Crystal & Case & Theory & Remark & Result \\
\hline
thermal ALD of ruthenium on the (10$\bar{1}$5) face of ruthenium by sequential exposure to Ru(p-cymene)(chd) and NH$_3$ & doses: 10 Pa for 2 s then 100 Pa for 10 s, with 5 s purges, chd: 1,3-cyclohexadiene, cymene: p-cymene & a mean-field microkinetic model on r2SCAN+rVV10//rev-vdW-DF2 (worse than guessing on published processes) & this model missed its lab check; every site acts as a step edge in the model; the precursor already loosens a ligand as it lands; the model has no sink for the precursor's carbon, so any that stays limits growth; self-limited growth, with solid C favoured & net Ru atom uptake per ALD cycle at 400 °C 6.8 atoms/nm² \\
thermal ALD of RuSi on Ru/Si-terminated CsCl-type RuSi(110) from RuCl4, then SiH3CH3 & doses: 10 Pa for 2 s then 100 Pa for 10 s, with 5 s purges & a mean-field microkinetic model on rev-vdW-DF2 (worse than guessing on published processes) & this model missed its lab check; growth from the precursor alone may be false; saturation is unsure, as dense layers rebuild the surface; self-limited growth, off the film's composition, with solid C favoured & net Ru atom uptake per ALD cycle at 100 °C 4.8 atoms/nm²; net Si atom uptake per ALD cycle at 100 °C 0.050 atoms/nm²; net Ru atom uptake per ALD cycle at 200 °C 4.5 atoms/nm²; net Si atom uptake per ALD cycle at 200 °C 0.47 atoms/nm²; net Ru atom uptake per ALD cycle at 300 °C 4.1 atoms/nm²; net Si atom uptake per ALD cycle at 300 °C 0.59 atoms/nm² \\